DFT results

HfLi2Au2Hg (Cm); vdW-DF-cx (remark: doubtful: it includes the strain energy of another functional's geometry); formation energy referenced to the C2/m phases of HfAu4Hg and HfLi4Hg -220.1 meV/atom